{"compound": "FePd4", "space_group": "I4/m", "method": "MEAM (force field)", "lowest zone-center optical phonon frequency (negative if imaginary) [cm^-1]": 123.7}
{"compound": "Y3Rh2PdIn3", "space_group": "P-62m", "method": "PET-MAD-S 1.6 (machine-learned potential)", "remark": "without LO-TO splitting", "highest optical phonon frequency at Γ [cm^-1]": 180}